First-principles data

| compound | symmetry | system | theory | remark | result | experiment |
|---|---|---|---|---|---|---|
| Ag₂Al₃ | No. 164 | - | r²SCAN | - | density of states within about 0.4 eV of the Fermi level 0.262 states/eV per atom | - |
| hexagonal perovskite RbNiCl₃ | - | - | HSE | - | largest spin moment on one atom 1.683 μB | ordered moment 1.5 μB (hexagonal, for Ni, 4.2 K) |
| beta-Ga₂O₃ | - | - | GGA-PBE | - | energy of formation -1.82 eV per atom | formation enthalpy -1080 kJ/mol, or -2.24 eV/atom (298 K) |
| TiNbCuAl₅ | No. 123 | neutral vacant Cu site, supercell size: 32 atoms, reference: pure elements | GGA-PBEsol | - | defect formation energy 1.30 eV | - |
| Na₂LiRh₃O₆ (010) | No. 12 | 4.7 Å thin film | r²SCAN | - | work function 3.65 eV | - |
| CdSiN2 | R3m | (11-20) surface, 4.8 Å film | GGA-PBE | - | mean distance to the nearest neighbour 1.820 Å; distance between the film's outermost nuclei 3.974 Å; shortest distance between two atoms 1.648 Å | - |
| RuIr | R-3m | (10-11) surface, 7.0 Å film | GGA-PBE | - | density of states within about 0.2 eV of the Fermi level 1.120 states/eV per atom | - |
| chalcopyrite MgSiAs₂ | - | - | GGA-PBEsol | - | volume 23.4 Å³ per atom | - |
| HfSnO₄ (010) | No. 14 | 9.6 Å thin film | GGA-PBEsol | - | mean distance to the nearest neighbour 2.011 Å; distance between the film's outermost nuclei 9.228 Å; shortest distance between two atoms 1.969 Å | - |
| Sr₂TiSnO₆ | No. 225 | - | RPBE | doubtful | mean electron mass 2.75 electron masses | - |
| RuC2 | Pmmn | (100) surface, 3.8 Å film | optB88-vdW | doubtful: it includes the strain energy of another functional's geometry | surface energy 3.51 J/m² | - |
| Hf2SSeTe2 | Cm | neutral Se-on-Te antisite (site 2 of 2), 36-atom cell, from the pure elements | PET-OMAD-S (machine-learned potential) | doubtful: it includes the strain energy of another functional's geometry | defect formation energy -0.76 eV | - |
| Si3C2Ge | C2221 | (110) surface, 9.1 Å film | GGA-PBEsol | - | computed smallest direct gap 0.690 eV | - |
| HfZrSe₄ | No. 7 | - | LAK | - | computed band gap 1.18 eV | - |
| rock-salt HfC | No. 225 | neutral vacant Hf site, 32-atom simulation cell | LDA | - | density of states within about 0.4 eV of the Fermi level 0.249 states/eV per atom | - |
| InSb-I (110) | - | 4.6 Å thin film | GGA-PBEsol | - | mean distance to the nearest neighbour 2.776 Å; distance between the film's outermost nuclei 2.949 Å; shortest distance between two atoms 2.776 Å | - |
| HfSnS4 | I41/a | (110) surface, 8.8 Å film | WC | - | ionization potential 5.89 eV | - |
| monoclinic KO₃Cl (010) | - | 11.2 Å thin film | r2SCAN+D3(BJ) | - | electron affinity 1.27 eV | - |
| Mg3ZnCd2Te6 | Cm | - | GGA-PBEsol | - | volume 32.7 Å³ per atom | - |
| rock-salt CdO (110) | - | 11.8 Å thin film | r²SCAN | - | work function 4.96 eV | - |
| BaCd₂Sb₂ | - | thin (101̄1)-oriented layer, roughly 7 angstroms thick, using the ordered phase's crystallographic axes | LDA | - | computed smallest direct gap 0.878 eV | - |
| cubic Li₂S (111) | - | 6.6 Å thin film | TPSS | doubtful: it includes the strain energy of another functional's geometry | surface energy 0.34 J/m² | - |
| Sc2S3 | C2/m | (010) surface, 16.4 Å film | vdW-DF-cx | doubtful: it includes the strain energy of another functional's geometry | surface energy 0.76 J/m² | - |
| NaLiSbNbO₆ | No. 146 | Ti substitutional on Sb, substitution level 1/4 | GGA-PBE | - | lattice constant a 5.371 Å; lattice constant c 13.82 Å; mean distance from the doped site to its 6 nearest neighbours 1.994 Å; change in volume per atom 0.188 % | - |
| Mg₂AuCu₃ | No. 166 | neutral Mg-on-Au antisite defect, in-plane biaxial strain of -0.75%, (0001) orientation (pseudocubic {111}), 24-atom simulation cell | GGA-PBE | - | mean outward shift of the defect site's first shell of neighbours 0.021 Å; largest shift of a host atom 0.087 Å | - |
| TiPtS₂Se₂ | No. 164 | Bi substitutional on S, substitution level 1/8 | MACE-MPA-0 (machine-learned potential) | doubtful: it includes the strain energy of another functional's geometry | substitution energy 1.43 eV | - |
| W₂Mo₂S₅Se₃ | - | I substitutional on Se (site 2 of 3) in a sheet, with 11.1% iodine | HSEsol | doubtful | electron affinity 3.57 eV | - |
| WMo | Cmmm | - | GGA-PBEsol | - | volume 15.5 Å³ per atom | - |
| KTaO₃ | No. 38 | - | GGA-PBE | - | highest zone-centre vibration of the computed cell 886.1 cm⁻¹ | - |
| scheelite-type CaWO₄ | - | Mo substitutional on W, substitution level 1/4 | GGA-PBE | doubtful | substitution energy 0.45 eV | - |
| W₂SSe₃ | No. 12 | - | PET-MAD-S 1.6+D3(BJ) (machine-learned potential) | - | volume 20.1 Å³ per atom | - |
| NbSeSBr₂ | No. 12 | 2D form, 2L | r2SCAN+D3(BJ) | - | computed smallest direct gap 1.364 eV | - |